We ran DFT (r2SCAN) on intermetallic Sc4Pd5Al (space group No. 123) and found that its electrons per atom (filled shells, Sc 3d) is 1.7, its band centre from the Fermi level (filled shells, Sc 3d) is -2.50 eV, its electrons per atom (filled shells, Pd 4d) is 9.3, its band centre from the Fermi level (filled shells, Pd 4d) is -3.76 eV, its electrons per atom (filled shells, Al 3p) is 2.2 and its band centre from the Fermi level (filled shells, Al 3p) is -3.77 eV. We ran DFT (r2SCAN) on intermetallic Ir3InGa2 (space group No. 123) and found that its electrons per atom (filled shells, Ir 5d) is 8.1, its band centre from the Fermi level (filled shells, Ir 5d) is -3.02 eV, its electrons per atom (filled shells, In 5s) is 0.9, its band centre from the Fermi level (filled shells, In 5s) is -7.36 eV, its electrons per atom (filled shells, In 5p) is 2.1 and its band centre from the Fermi level (filled shells, In 5p) is -4.72 eV. We ran DFT (r2SCAN) on Li3Gd(BO3)2 (space group No. 14) and found that its electrons per atom (filled shells, O 2p) is 5.0 and its band centre from the valence band top (filled shells, O 2p) is -2.45 eV. When the yttrium nickel boride Y2Ni6B (space group No. 225) is calculated with DFT (r2SCAN), the electrons per atom (filled shells, Y 4d) is 2.4, the band centre from the Fermi level (filled shells, Y 4d) is -3.15 eV, the electrons per atom (filled shells, Ni 3d) is 8.9, the band centre from the Fermi level (filled shells, Ni 3d) is -2.21 eV, the electrons per atom (filled shells, B 2p) is 2.9 and the band centre from the Fermi level (filled shells, B 2p) is -4.31 eV. We ran DFT (r2SCAN) on the chromium manganese silicide Cr2MnSi6 (space group No. 21) and found that its electrons per atom (filled shells, Cr 3d) is 5.6, its band centre from the Fermi level (filled shells, Cr 3d) is -2.60 eV, its electrons per atom (filled shells, Mn 3d) is 6.2, its band centre from the Fermi level (filled shells, Mn 3d) is -2.56 eV, its electrons per atom (filled shells, Si 3p) is 2.7 and its band centre from the Fermi level (filled shells, Si 3p) is -5.83 eV. When the potassium uranium tantalum oxide K2UTaO6 (space group No. 225) is calculated with r2SCAN+U, the electrons per atom (filled shells, K 3p) is 6.0, the band centre from the valence band top (filled shells, K 3p) is -12.32 eV, the electrons per atom (filled shells, U 6d) is 1.6, the band centre from the valence band top (filled shells, U 6d) is -3.67 eV, the electrons per atom (filled shells, U 5f) is 2.5 and the band centre from the valence band top (filled shells, U 5f) is -1.51 eV. When intermetallic Ca4Au9Al13 (space group No. 187) is calculated with DFT (r2SCAN), the electrons per atom (filled shells, Au 5d) is 9.6, the band centre from the Fermi level (filled shells, Au 5d) is -5.81 eV, the electrons per atom (filled shells, Al 3p) is 2.5 and the band centre from the Fermi level (filled shells, Al 3p) is -3.64 eV. When the mercury zinc telluride HgZn3Te4 (space group No. 31) is calculated with r2SCAN+rVV10, the electrons per atom (filled shells, Te 5p) is 5.0 and the band centre from the valence band top (filled shells, Te 5p) is -2.53 eV. When La3Ga2AlO9 (space group P-3m1) is calculated with DFT (r2SCAN), the electrons per atom (filled shells, La 5d) is 1.1, the band centre from the valence band top (filled shells, La 5d) is -2.40 eV, the electrons per atom (filled shells, La 4f) is 0.2, the band centre from the valence band top (filled shells, La 4f) is -1.48 eV, the electrons per atom (filled shells, Ga 4s) is 0.4 and the band centre from the valence band top (filled shells, Ga 4s) is -6.15 eV. When Ca2EuSbBr3 (space group No. 123) is calculated with r2SCAN+rVV10, the electrons per atom (filled shells, Eu 5d) is 1.3, the band centre from the valence band top (filled shells, Eu 5d) is -4.32 eV, the electrons per atom (filled shells, Eu 4f) is 7.0, the band centre from the valence band top (filled shells, Eu 4f) is -0.15 eV, the electrons per atom (filled shells, Sb 5s) is 1.6 and the band centre from the valence band top (filled shells, Sb 5s) is -9.32 eV. When Sc2ZrGaO (space group P4/mmm) is calculated with DFT (r2SCAN), the electrons per atom (filled shells, Ga 4p) is 2.6, the band centre from the Fermi level (filled shells, Ga 4p) is -2.50 eV, the electrons per atom (filled shells, O 2p) is 4.9 and the band centre from the Fermi level (filled shells, O 2p) is -7.35 eV. We ran DFT (r2SCAN) on intermetallic LaRuIn5 (space group No. 123) and found that its electrons per atom (filled shells, In 5s) is 1.1, its band centre from the Fermi level (filled shells, In 5s) is -5.45 eV, its electrons per atom (filled shells, In 5p) is 1.8 and its band centre from the Fermi level (filled shells, In 5p) is -2.80 eV.